Calculated properties

| crystal | symmetry | theory | 400–700 nm absorption cross section per volume of a sphere in water in the small-particle limit [μm²/μm³] | 700–1350 nm absorption cross section per volume of a sphere in water in the small-particle limit [μm²/μm³] |
|---|---|---|---|---|
| Ti4Ru5In | P4/mmm | DFT-r2SCAN | 6.9 | 2.0 |